[HSE] substitutional C at the Si site near the interface between SiO2 and the polar faces of 4H-SiC, in 4H-SiC, 1.4 Å from C-face SiO2/4H-SiC(000-1) interface 2, site coordinated by 4 C (remark: one site in one model; a metastable level; includes a wider rearrangement of the stack; this method missed its lab check; includes rebonding): E_vert(+2 → +1) − EV in 4H-SiC = 1.82 eV, reorganization energy in the final charge state, q = +2 → +1 = 0.68 eV, E_vert(+1 → +2) − EV in 4H-SiC = -0.06 eV, reorganization energy in the final charge state, q = +1 → +2 = 1.19 eV, offset ΔQ of the potential energy minima in the configuration coordinate diagram, +2/+1 = 12.3 amu^½ Å